Calculated properties

| Crystal | Symmetry | Case | Method | Remark | Result |
|---|---|---|---|---|---|
| LiFeSi$_2$O$_6$ pyroxene | C2/c | (110) slab, 12.6 Å film | HLE16 | not the ground state | EA 7.64 eV |
| In2Te | - | (100) film, about 9 Å thick | SOGGA | - | density of states within about 0.2 eV of the Fermi energy 0.342 states/eV per atom |
| Li$_2$CuSn$_2$ | - | thin (001)-oriented layer, about 10 Å thick, with Ag for the outermost Li | PBEsol | - | E$_{vac}$ − E$_F$ 4.51 eV |
| Cu$_3$AgCd$_2$Si$_2$Te$_8$ | C2 | - | HSE06 | - | calculated E$_g$ 1.23 eV |